compound & case & functional & remark & result \\
\hline
atomic hydrogen occupying a subsurface interstice of aluminum/ruthenium-terminated RuAl(110) & H coverage of 1.3 atoms/nm², most favorable site 2.15 to 4.3 Å beneath the surface & rev-vdW-DF2 & this method missed its lab check on pure metals & H solution energy relative to half a gas-phase H2 molecule (negative if exothermic) 0.37 eV; energy difference ΔE with respect to H at the surface adsorption site 1.04 eV \\
interstitial C in the Ti(0001) subsurface & C coverage of 1.9 atoms/nm², most favorable site 2.15 to 4.3 Å beneath the surface & BEEF-vdW on rescaled rev-vdW-DF2 geometries & the same calculation in rev-vdW-DF2 missed its lab check on pure metals; magnetic, but relaxed without spin & absorption energy (C referenced to gas-phase CH4 − 2 H2, negative = exothermic) -0.51 eV; energy difference ΔE with respect to C at the surface adsorption site -1.07 eV \\
interstitial S in the Cu(100) subsurface & S coverage of 1.7 atoms/nm², most favorable site 2.15 to 4.3 Å beneath the surface & r²SCAN+rVV10 on rescaled rev-vdW-DF2 geometries & the same calculation in rev-vdW-DF2 missed its lab check on pure metals & reaction energy for H2S(g) → S(absorbed) + H2(g) (negative if exothermic) 2.63 eV; energy difference ΔE with respect to S at the surface adsorption site 4.67 eV \\
Si-terminated RhSi(011) (MnP type) with subsurface interstitial B & axis order b < a < c, 1.3 nm⁻² of B, most stable site (depth 2.15–4.3 Å) & r²SCAN+rVV10 on rescaled rev-vdW-DF2 geometries & the same calculation in rev-vdW-DF2 missed its lab check on pure metals & absorption energy of B relative to BH3(g) − 3/2 H2(g) (negative = exothermic) 0.26 eV; energy difference ΔE with respect to B at the surface adsorption site 0.27 eV \\
subsurface interstitial O under the stepped Rh(211) surface & 1.4 O atoms/nm², most stable site 2.15 to 4.3 Å deep & BEEF-vdW on rescaled rev-vdW-DF2 geometries & the same calculation in rev-vdW-DF2 missed its lab check on pure metals & reaction energy for H2O(g) → O(absorbed) + H2(g) (negative if exothermic) 3.34 eV; energy difference ΔE with respect to O at the surface adsorption site 3.18 eV \\
interstitially dissolved boron just under the stepped (10-15) face of ruthenium & 1.0 B atoms/nm², lowest-energy site within 2.15 Å below the surface & r²SCAN+rVV10 on rescaled rev-vdW-DF2 geometries & the same calculation in rev-vdW-DF2 missed its lab check on pure metals & absorption energy of B relative to BH3(g) − 3/2 H2(g) (negative = exothermic) -0.90 eV; energy difference ΔE with respect to B at the surface adsorption site 1.05 eV \\
atomic fluorine occupying a subsurface interstice of silicon/titanium-terminated TiSi(210) & axes b < c < a, 1.0 F atoms/nm², most stable site up to 2.15 Å deep & RPBE on rescaled rev-vdW-DF2 geometries & the same calculation in rev-vdW-DF2 missed its lab check on pure metals; a host atom moved far off its site & ΔE_abs(F) vs. HF(g) − ½ H2(g) (< 0 exothermic) 1.78 eV; energy difference ΔE with respect to F at the surface adsorption site 3.08 eV \\
interstitial S in the Pd(111) subsurface & S coverage of 1.7 atoms/nm², most favorable site 2.15 to 4.3 Å beneath the surface & RPBE on rescaled rev-vdW-DF2 geometries & the same calculation in rev-vdW-DF2 missed its lab check on pure metals & reaction energy for H2S(g) → S(absorbed) + H2(g) (negative if exothermic) 0.50 eV; energy difference ΔE with respect to S at the surface adsorption site 1.86 eV \\
interstitial F in the Mo(111) subsurface & 1.9 F atoms/nm², lowest-energy site within 2.15 Å below the surface & BEEF-vdW on rescaled rev-vdW-DF2 geometries & the same calculation in rev-vdW-DF2 missed its lab check on pure metals & ΔE_abs(F) vs. HF(g) − ½ H2(g) (< 0 exothermic) 3.59 eV; energy difference ΔE with respect to F at the surface adsorption site 5.12 eV \\
interstitial B beneath the TiN(100) surface & B coverage of 1.4 atoms/nm², most favorable site 2.15 to 4.3 Å beneath the surface & r²SCAN+rVV10 on rescaled rev-vdW-DF2 geometries & the same calculation in rev-vdW-DF2 missed its lab check on pure metals & absorption energy of B relative to BH3(g) − 3/2 H2(g) (negative = exothermic) 4.58 eV; energy difference ΔE with respect to B at the surface adsorption site 3.89 eV \\
interstitial F in the subsurface region of the N-terminated ε-TaN (10-11) surface & 1.2 F atoms/nm², lowest-energy site within 2.15 Å below the surface & rev-vdW-DF2 & this method missed its lab check on pure metals; metastable, as a structure with a displaced host atom lies lower & ΔE_abs(F) vs. HF(g) − ½ H2(g) (< 0 exothermic) 1.66 eV; energy difference ΔE with respect to F at the surface adsorption site 4.08 eV \\
subsurface interstitial S under the Si/Ti-terminated C54-TiSi2(131) surface & axes a < b < c, 1.4 S atoms/nm², most stable site 2.15 to 4.3 Å deep & rev-vdW-DF2 & this method missed its lab check on pure metals; a host atom moved far off its site; metastable, as a structure with a displaced host atom lies over 1 eV lower & reaction energy for H2S(g) → S(absorbed) + H2(g) (negative if exothermic) 2.42 eV; energy difference ΔE with respect to S at the surface adsorption site 4.78 eV \\
subsurface interstitial N under the Al-terminated Al3Ti(110) surface & 1.4 N atoms/nm², most stable site up to 2.15 Å deep & RPBE on rescaled rev-vdW-DF2 geometries & the same calculation in rev-vdW-DF2 missed its lab check on pure metals & absorption energy of N relative to NH3(g) − 3/2 H2(g) (negative = exothermic) 0.08 eV; energy difference ΔE with respect to N at the surface adsorption site 0.19 eV \\
P at a subsurface interstitial site of Si-terminated PtSi(011) & cell axes with b < a < c, 1.3 P/nm², most stable site within the top 2.37 Å & rev-vdW-DF2 & this method missed its lab check on pure metals; metastable, as a structure with a displaced host atom lies over 1 eV lower & absorption energy of P relative to PH3(g) − 3/2 H2(g) (negative = exothermic) 2.22 eV; energy difference ΔE with respect to P at the surface adsorption site 2.50 eV \\
Si in a subsurface interstitial site below the Al-terminated (110) face of TiAl in the γ phase & indices of the four-atom cell, 1.5 Si atoms/nm², most stable site up to 2.15 Å deep & rev-vdW-DF2 & this method missed its lab check on pure metals; a whole plane shifted sideways, so it may depend on the slab's size; metastable, as a structure with a displaced host atom lies over 1 eV lower & absorption energy (Si taken from solid Si, negative if exothermic) 1.98 eV \\